DFT results

Formula & Space group & Method & Result \\
\hline
Mo1 Ta6 & I4/mmm & r²SCAN & B$_0$ 211 GPa \\
ordered Hg$_{0.4}$Cd$_{0.6}$Se$_{0.2}$S$_{0.8}$ & I-4m2 & r2SCAN+rVV10 & B/G 4.33; longitudinal sound velocity 3.57 km s⁻¹; v$_t$ 1.50 km s⁻¹; mean sound speed 1.70 km s⁻¹; Debye characteristic temperature 171 K; minimum lattice contribution to the thermal conductivity 0.42 W/m-K \\
NaLiPo & P4/nmm & r2SCAN+rVV10 & shear modulus G 14.0 GPa; E 34.8 GPa; Poisson's ratio (μ) 0.25; density 4.97 g/cc; bulk modulus B 22.8 GPa; universal anisotropy factor A$_U$ 0.26 \\
Ir1 Sc1 Sn1 & P-62m & r²SCAN & V/N 19 Å³/atom \\
Sc6 Se4 Sn1 & Cmcm & r²SCAN & D(E$_F$) 0.64 per eV per atom \\
Ba1 Hf4 S8 & R-3m & r2SCAN+rVV10 & (ρλ)_max (worst transport axis) 373 ×10⁻¹⁶ Ω m² \\
Nb2 Se3 & P2$_1$/m & r2SCAN+rVV10 & shortest Nb–Se bond length 2.55 Å \\
Si2 V1 Zr2 & P4/mbm & r²SCAN & mean Bader basin volume V$_{Bader}$ of Zr 14.8 Å^3; mean Bader basin volume V$_{Bader}$ of V 14.9 Å^3; mean Bader basin volume V$_{Bader}$ of Si 20.6 Å^3 \\
Ga1 Mg4 Pd1 & I422 & r²SCAN & EFG V$_{zz}$ (Mg) -1.27 ×10²¹ V/m²; EFG asymmetry (Mg) 0.89; Mg quadrupolar coupling constant C$_Q$ (absolute value) 6.11 MHz; frequency of the uppermost Mg NQR line 1.65 MHz; EFG V$_{zz}$ (Pd) -3.11 ×10²¹ V/m²; EFG asymmetry (Pd) 0.00 \\
As1 Au1 & P4$_2$/mmc & r²SCAN & shear modulus G 14.4 GPa; E 40.8 GPa; Poisson's ratio (μ) 0.42; density 9.31 g/cc; bulk modulus B 82.2 GPa; universal anisotropy factor A$_U$ 5.9 \\
As1 Ge1 P1 & P2$_1$ & HSE & computed energy band gap 1.4 eV \\
Na3 Pa1 Pu3 Se8 & R-3m & r2SCAN+rVV10 & electron effective mass 30.00 m₀ \\
Ga3 Mg9 Sr1 & C2/m & r²SCAN & V/N 22 Å³/atom \\
Ba2LaFe3O8 & P4/mmm & r2SCAN+U & magnetic moment 0.0 μ_B/atom \\
C$_5$H$_4$O$_4$ & Cmcm & r2SCAN+rVV10 & hole eff. mass (a direction) 2.2 m₀; m$_h$* along b 2.2 m₀; c-axis hole effective mass 21 m₀ \\
Ce1 Cs1 Fe1 S3 & P2$_1$/m & r2SCAN+rVV10 & computed energy band gap 0.1 eV \\